First-principles data

RPBE run on asymmetric Σ17 GB (1 5̄ 5)∥(7̄ 1̄ 1) in bcc Mo, θ = 61.9°, with C on an interstitial site, MLIP stability rank 27/64 (rank 1 most stable), solute coverage 0.71 atoms/nm² (remark: not checked against measurements) finished: energy change on moving the solute from its most stable site in bulk Mo to this site (negative if bound) = -0.81 eV